Simulation summary

NbO4Sc (C2/m)
functional: BLYP
mean atomic volume: 14.4 A^3/atom

Al2F5H (C2)
functional: DFT (r2SCAN)
average distance from H to its 2 nearest neighbors: 1.706 Å
average distance from F to its 2 nearest neighbors: 1.803 Å